r2SCAN+rVV10 predicts that a 6-atom Ag cluster on hydroxylated monoclinic HfO2(-111), with 2.3 terminal OH and 2.3 bridging OH per nm² (most stable flat-lying geometry) has a closest Ag···Ag contact within the cluster of 2.59 angstrom, a closest contact with a surface O atom of 2.26 angstrom, a cluster net charge from Bader analysis of 0.17 e, a total Hirshfeld spin moment of the cluster of 0.0 Bohr magnetons and an adhesion energy relative to the free cluster frozen in its supported geometry (positive = bound) of 4.37 eV.